First-principles data

With HISS, we obtain for an O vacancy close to the o-HfO2(100)/a-SiO2 heterointerface (interface 1, depth 5.7 Å into a-SiO2, 2 silicon neighbors) (remark: one site in one model; a metastable level in HSE06; includes a wider rearrangement of the stack; the same calculation in HSE06 missed its lab check) an E(+2/+1) − E_v, orthorhombic HfO2 of 3.69 eV and an E(+1/0) − E_v, orthorhombic HfO2 of 2.44 eV.